Simulation summary

- BPSG oxide with atomic ratios B/Si = 3/14 and P/Si = 2/14 (simulation cell Si28B6P4O75), reaction Si-O + HCl → Si-Cl + H-O of one molecule with one Si-O bond, single typical site: bond length 1.61 Å, Si under attack with 4 O neighbors, departing O with 2 Si neighbors and a bond angle of 147°: PBE0-D3(BJ) on r2SCAN+rVV10 geometries (remark: not checked against measurements; the glass is a bond-switching model) E(pre-reaction complex) − E(empty glass) − E(free molecule) -0.38 eV
- Si40C44H60 model of a-SiC:H at 42 at% H, reaction Si-CH3 + H2S → Si-SH + CH4 of one molecule with one Si-CH3 bond, a single bond of length 1.85 Å selected for low TS energy, target Si bound to 4 C, departing C bound to 3 H plus 1 Si at 105°, 111° and 116° from the bond: r2SCAN on r2SCAN+rVV10 geometries (remark: not checked against measurements; the glass is a bond-switching model) E(pre-reaction complex) − E(empty glass) − E(free molecule) 0.47 eV
- Si4O5N2 in the amorphous state, reaction Si-N + HBr → Si-Br + H-N of one molecule with one Si-N bond, for a single 1.75 Å bond selected for a low-lying final state, target Si attached to 2 O and 2 N, leaving N 3-fold coordinated by Si at 88° and 137° to the bond: PBE0-D3(BJ) on r2SCAN+rVV10 geometries (remark: not checked against measurements; a learned potential made the glass) E(pre-reaction complex) − E(empty glass) − E(free molecule) -0.31 eV